DFT results

formula, space group, functional, net magnetic moment μ [Bohr magnetons per atom]
orthorhombic Sr3Mn2O5, Immm, SCAN+rVV10, 0.68
Cs2RhCl5, P4/mmm, AM05, 0.04